First-principles data

| Crystal | Symmetry | System | Functional | Remark | Theoretical bandgap [eV] |
|---|---|---|---|---|---|
| Hf3O7Pb | #11 | - | HSE | - | 4.3 |
| (110) Cu2GeHgS2Se2 surface | #42 | thickness t = 8.4 Å | DFT-LDA | - | 0.0 |
| Li2PbGeS2Se2 | P2 | - | DD-RSH-CAM | - | 2.8 |
| CaMg5P4 | P-3m1 | - | BEEF-vdW | - | 1.5 |
| (100) F2Fe surface | #12 | thickness t = 7.7 Å | HSE | not the ground state; doubtful | 2.9 |
| (010) AlGa2Mn3 surface | #65 | thickness t = 11.4 Å | HSE | - | 0.0 |
| RbSrCl3 | Pnma | (001) surface, 15.2 Å film | HISS | - | 6.6 |
| (11-20) Hg2Se3Te2Zn3 surface | #160 | thickness t = 6.3 Å | HSE | - | 2.0 |
| As4Ga3In5P4 | #8 | - | GW (G0W0@r2SCAN) | - | 1.0 |
| Au4PdU | #216 | - | GGA-PBEsol | - | 0.0 |
| SrCuO6I | P312 | (11-20) surface, 5.1 Å film | HISS | - | 2.8 |
| C2Cu2LuY | #69 | - | optPBE-vdW | - | 0.0 |
| As4La5S | #139 | - | HSE | - | 0.0 |
| CCr2Pd2 | - | thin (10-11)-oriented layer, ~7 Å thick, indexed on the ordered crystal's axes, outermost Cr replaced by Mn | PBEsol+DMFT | - | 0.0 |
| SrScP | - | (100) film, about 10 Å thick (on the ordered crystal's own axes), with Y for the outermost Sc | optB88-vdW | - | 0.0 |
| Cu2S3Sn | #9 | - | HSE | - | 0.6 |